Simulation summary

| compound | space group | method | E_mix (ref. RbKTl2Cl4 and RbKTl2Br4, both P2/m) [meV atom⁻¹] |
|---|---|---|---|
| Tl2KRbBr2Cl2 | P2/m | mBEEF | 10.44 |